According to r2SCAN meta-GGA, a freestanding sheet of SnTiS4 (under an in-plane biaxial strain of +3%) (remark: without LO-TO splitting) has a highest Γ-point phonon frequency of 346 cm-1.